Within HSE06, a (101̄1) thin film of magnesium diboride (about 11 Å thick, with Sc for the outermost Mg) is found to have a calculated energy gap of 0.00 eV.